- hydroxylated monoclinic ZrO2(-111) with 4.5 bridging OH per nm², ordered monolayer of the aminosilane C16H37NSi (O-H* + R-SiMe2(NMe2) → O-SiMe2R* + HNMe2, R = dodecyl), 1-molecule cell, 2.25 molecules/nm²: optB88-vdW on rev-vdW-DF2 geometries (remark: this kind of calculation missed its lab check; such changes were mostly too negative; includes a rearrangement of the surface) work function change upon coating (vacuum level shift, no band bending) 0.14 eV
- β-Si3N4(0001) with surface densities of 6.0 nm⁻² for NH2 and 6.0 nm⁻² for NH, band of the scissor of NH2 bonded to Ru and Si (one mode per cell) at the reacting site after the step Ru(chd)(CO)3 → Ru(chd)(CO)2* + CO (chd = 1,3-cyclohexadiene), cell area 1.5 nm²: rev-vdW-DF2 (remark: not checked against measurements; the product may have lower forms) out-of-plane IR intensity per cell 2.3 km/mol
- silicon (Fd-3m), Pd_i at the Lomer dislocation, Burgers vector 1/2⟨110⟩, line along ⟨110⟩, glide plane (001), core structure: 5/7 ring, one defect per 15.4 Å of line: r2SCAN meta-GGA (remark: this method missed its lab check; the crystal between the cell's cores is strongly sheared) segregation energy to the dislocation for charge state 0, sign chosen so that positive means attraction 0.95 eV
- iridium (Fm-3m), substitutional-interstitial Ti-H pair (Ti on the Ir site), cell with 108 lattice sites, defect–defect distance 4.30 Å, 1 bridging host atom, H 6-fold coordinated to Ir: r2SCAN meta-GGA shortest hydrogen-iridium distance 1.95 Å
- a-In–Ga–Zn–O with cation ratio In:Ga:Zn = 1:3:6, O atom (neighbours Zn at 1.95 Å (which has 4 O), Zn at 1.97 Å (4 O), In at 2.14 Å (5 O), In at 2.28 Å (4 O); 3.15 Å from the defect) at an O vacancy (charge 0; the missing O was bonded to 3 In and 1 Zn; nearest metals In at 2.0 Å, Zn at 2.4 Å, In at 2.5 Å, In at 2.5 Å and In at 3.0 Å), convolved with a 1 eV broadening function, energies calibrated on the observed peak of ZnO: LAK with a full core hole on r2SCAN geometries (remark: such values missed their lab check; a learned potential made the glass; it may ionize in a larger cell) O K-edge absorption onset at a cross section of 0.25 Mb 531.01 eV, center of gravity of the O K-edge absorption from 528 to 548 eV 538.11 eV, oxygen K-edge absorption peak energy (1st of 3 peaks) 533.6 eV, O K-edge absorption peak energy (2nd of 3 peaks) 537.2 eV, O K-edge XANES peak position (peak 3 of 3) 546.4 eV
- the reaction 1/2 [Cu(iPr-amd)]2(g) + [Al(CH3)2Cl]2(g) → Cu(s) + Al(iPr-amd)Cl2(g) + Al(CH3)3(g) + CH3(g), iPr-amd: N,N'-diisopropylacetamidinate: ωB97M-V with measured sublimation enthalpies (remark: this method missed its lab check) reaction enthalpy ΔH at T = 298 K 1.03 eV
- Mn substituting for Al at the Σ9 (221)[1-10] symmetric tilt grain boundary in CsCl-type NiAl, substituting for Al 2.7 Å from the boundary plane, one solute atom per 0.74 nm²: r2SCAN meta-GGA (remark: not checked against measurements) impurity segregation energy with respect to a substitutional lattice site in bulk NiAl (negative if bound) 0.05 eV
- zinc-blende SiGe (F-43m), Pt on Si's site, an ordered alloy, charge +1, spin 1/2, about C3v symmetry, nucleus: Pt with 4 Ge at 2.42 to 2.43 Å, part of the defect and with the most spin: HSE06 hybrid DFT (remark: transition-metal guests' couplings missed their lab check; sensitive to the k-mesh; much of the isotropic part may be the PAW potential's error; the orbital term is left out, and may be large) ¹⁹⁵Pt hyperfine A-tensor eigenvalue closest to zero 266 MHz, principal component of A(¹⁹⁵Pt) with the middle absolute value -514 MHz, largest-magnitude principal value of the ¹⁹⁵Pt hyperfine tensor -514 MHz, core-polarization contribution to the isotropic ¹⁹⁵Pt hyperfine coupling -125 MHz
- Ga_Al near the a-Al2O3/a-InGa3Zn2O8 interface, 4.8 Å from interface 2 in a-Al2O3, coordinated by 5 O: r2SCAN meta-GGA (remark: one site in one model; shallow levels aren't counted) q for E_VBM ≤ EF ≤ E_CBM in a-InGa3Zn2O8 0.00 e
- a free-standing (001) film of 6 cation layers cut from tetragonal (P42/nmc) HfO2, indexed on a 3.6 × 3.6 × 5.2 Å cell, with 1 × (O replaced by NH) on each face per 25 Å² cell: r2SCAN+rVV10 (remark: not checked against measurements; the bare film is only metastable; it may have no barrier to the lower form; sensitive to the arrangement of H; only metastable) Δ(E_vac − E_VBM) relative to the bare film (bulk VBM, mean of the two faces) -1.02 eV
- magnesium oxide, Ga–H defect pair (Ga_Mg–H_i), charge +1, spin 1/2, about C4v symmetry, nucleus: H with 1 O at 1.03 Å and 1 Ga at 1.70 Å, part of the defect and with the most spin: PBEsol on HSE06 geometries (remark: this charge is never the stable one) ¹H isotropic hyperfine coupling constant 68.6 MHz, T(¹H) (A∥ = A_iso + 2T) 35.6 MHz, integrated spin magnetization in the atom's Voronoi volume 0.231 electrons
- gas-phase ligand exchange AlH(CH3)2 + Si(CH3)3(N(CH3)2) → AlH(N(CH3)2)(CH3) + Si(CH3)4: ωB97X-D3(BJ) entropy of reaction at 298 K and 1 bar -31.1 J/(mol K), ZPE correction to ΔH_rxn 4.9 kJ/mol
- pristine Pt(111), Si atom (in SiH2; bonded to 2 H, and to 2 Pt of the surface) of the adsorbed product of the step SiH2Cl* → SiH2* + Cl* (earlier: SiH2Cl2 dissociates at its bond to Cl), coverage 0.94 × 10¹⁴ cm⁻²: r2SCAN ΔSCF on r2SCAN+rVV10 geometries (remark: its lab check passed, but had no case like this; the program warned about the relaxation's electronic state; the product may have lower forms) binding energy of the Si 2p3/2 photoemission line (zero at the Fermi level, calibrated using one measured line) 99.32 eV
- scandium substituted on the zirconium site at the 180° domain wall on (010) in ferroelectric Pca2_1 ZrO2, defect at (0, 0, 0) of the nonpolar prototype cell, charge state -1, one per 54 Å² of a Pbca-type wall that reverses the tetragonal pattern, keeps polar-layer registry and moves with O crossing the cation plane: LDA on r2SCAN+rVV10 geometries (remark: not checked against measurements) domain-wall propagation barrier in the absence of the defect, at equal wall area 0.690 eV
- cuprite (cuprous oxide), H interstitial (H_i), total spin moment of 0 μB in the +1 charge state and 1 μB in the 0 charge state, with a metastable structure in the 0 charge state: HSE06 hybrid DFT (+/0) charge transition level above the VBM 1.23 eV, (+/0) charge transition level below the CBM 0.80 eV
- CH3CH(CH3)OH* → CH3CH(CH3)O* + H* on Mo(110) precovered with 4.5 N(CH3)2/nm², surface cell area 1.12 nm²: harmonic transition-state theory on rev-vdW-DF2 (remark: this method missed its lab check on clean surfaces' barriers; the layer rearranges into a higher form than its reference, and a lower one may exist; any barrier to entering the layer is left out; may be too fast, as any rise to the separated fragments isn't counted) decadic logarithm of the reactive sticking coefficient at 300 °C in the absence of blocking by the layer -4.9